{"compound": "In₂GeS", "space_group": "#122", "method": "r²SCAN+rVV10", "rms atomic displacement of indium per Cartesian direction at 0 K [angstrom]": 0.044, "rms atomic displacement of germanium per Cartesian direction at 0 K [angstrom]": 0.045, "rms atomic displacement of sulfur per Cartesian direction at 0 K [angstrom]": 0.054}
{"compound": "silver iodide-IV", "method": "r²SCAN+rVV10", "rms atomic displacement of silver per Cartesian direction at 0 K [angstrom]": 0.060, "rms atomic displacement of iodine per Cartesian direction at 0 K [angstrom]": 0.050}